Simulation summary

Calculations on the (100) Zr4CoNi surface (#97) (12.7 Å film) with v2-sregTM yield a density of electronic states g(E) within roughly 0.2 eV on either side of the Fermi level of 1.261 states/eV per atom.
With r²SCAN+rVV10, we obtain for TiRhCoZn (#216) a density of electronic states g(E) within roughly 0.2 eV on either side of the Fermi level of 0.158 states/eV per atom and an average electron speed at the Fermi level of 3.942 10⁵ m/s.
With HSE12s, we obtain for the (010) LaZn5Ga2 surface (#71) (14.1 Å film) a density of electronic states g(E) within roughly 0.2 eV on either side of the Fermi level of 0.261 states/eV per atom.
With r²SCAN+SOC, we obtain for the (101) Mg3Au2Zn surface (#123) (9.4 Å film) a density of electronic states g(E) within roughly 0.2 eV on either side of the Fermi level of 0.376 states/eV per atom.
Calculations on Ta2WGe3Si3 (C2) with HSE06 yield a density of electronic states g(E) within roughly 0.2 eV on either side of the Fermi level of 0.184 states/eV per atom.
With PBEsol, we obtain for the (101) surface of Mg2La3In (P4/mmm) (14.8 Å film) a density of electronic states g(E) within roughly 0.2 eV on either side of the Fermi level of 1.146 states/eV per atom.
With LDA, we obtain for the (100) Ir2PdSi2 surface (#127) (10.5 Å film) a density of electronic states g(E) within roughly 0.2 eV on either side of the Fermi level of 0.476 states/eV per atom.
With PBEsol, we obtain for the (010) Bi3AsSe2 surface (#15) (6.9 Å film) (remark: doubtful) a density of electronic states g(E) within roughly 0.2 eV on either side of the Fermi level of 0.405 states/eV per atom.